amorphous In-Ga-Zn-O (In:Ga:Zn = 3:1:2), Zn atom (with a share of the trapped electrons; neighbours O at 1.99, 2.03 and 2.07 Å; nearest metal Ga at 2.49 Å; 1.48 Å from the defect) at an O vacancy with one H 3.6 Å away (charge -1; as H on metal; the missing O was bonded to 3 In and 1 Ga; the metals nearest to the vacant site are Zn at 1.5 Å, Ga at 1.6 Å, In at 2.5 Å, Zn at 2.8 Å and Zn at 3.5 Å) | r²SCAN (remark: a learned potential made the glass; it may ionize in a larger cell; metals trap two of the electrons, and in HSE06 such forms are almost never as stable as charge +1) | increase in s-electron count within the atomic sphere relative to the same atom without the defect 0.06
reaction SiH4* → SiH3* + H* on Ir(211) precovered with 1.6 hfac per nm², 1.82 nm² cell, hfac: hexafluoroacetylacetonate | harmonic transition-state theory on RPBE//rev-vdW-DF2 (remark: the saddle is mainly another motion than the bond's breaking; may be too fast, as any rise to the separated fragments isn't counted; a reactant or product has no intact minimum) | log₁₀ of the reaction probability per gas-surface collision at 300 °C, without blocking by the layer -11.1
one Cu atom adsorbed on two Co monolayers grown pseudomorphically on Rh(111) | r2SCAN+rVV10 (remark: not checked against measurements; the search for paths was incomplete; a lower site may have been missed; the adatom is metastable, as it's lower once it enters or rearranges the surface; the added element's arrangement is assumed) | lowest hopping diffusion barrier 0.119 eV | exchange diffusion barrier with a surface atom 0.417 eV
single cobalt adatom at the B-type step edge, with its triangular microfacet, on zirconium (0001) | PBEsol (remark: the same calculation in r2SCAN+rVV10 missed its lab check on barriers; a lower route may have been missed; functionals disagree on its spin) | Ed on the upper terrace (hop mechanism) 0.318 eV